The As_Te defect in chalcopyrite silver gallium ditelluride (25% As) was studied in r²SCAN, where its a equals 6.258 angstrom, its c-axis lattice parameter equals 11.75 angstrom, its average distance from the dopant site to its 4 nearest neighbors equals 2.480 angstrom and its ΔV/V (per-atom volumes) equals -6.382 %. Within r²SCAN, the C_B defect in La₃Pt₉ZnB₂ (P3̄m1) (1 in 4) is found to have an a of 5.791 angstrom, a c-axis lattice parameter of 9.356 angstrom, an average distance from the dopant site to its 6 nearest neighbors of 2.108 angstrom and a ΔV/V (per-atom volumes) of -0.122 %.